Calculated properties

Compound, System, Theory, Remark, E_TS relative to neutral site + H2O(g) [eV]
regular silicon–oxygen bond near the interface of SiO2 on Si0.5Ge0.5(001) strained to silicon, "0.8 Å into the amorphous SiO2 from interface 1, total charge 0, reaction: among the atoms of Si-O + H2O, a step that breaks O-H and forms Si-O, Si-O and O-H", RPBE, one path at one site in one model; a more direct path may be much lower; not checked against measurements, 2.45
a regular Si-N bond near the interface of nitrided SiO2 on the polar faces of 4H-SiC, "1.2 Å into the 4H-SiC from interface 2, the C face, (000-1), of 4H-SiC against nitrided SiO2, total charge 0, reaction: among the atoms of Si-N + H2O, a step that breaks O-H and forms N-H and Si-O", HSE, one path at one site in one model; a more direct path may be much lower; not checked against measurements, 1.61